## anatase TiO2 (I41/amd), Co on Ti's site, charge +1, spin 1, about Cs symmetry, nucleus: Ti with 6 O at 1.93 to 1.97 Å, 3.72 Å from the atom with the most spin
DD-PBE0 on HSE06 geometries results
remark: hardly checked against measurements for such a metal; a lower, rearranged state exists
⁴⁷Ti isotropic hyperfine coupling constant: -0.95 MHz
⁴⁷Ti anisotropic hyperfine coupling b (A∥ = a + 2b): -0.23 MHz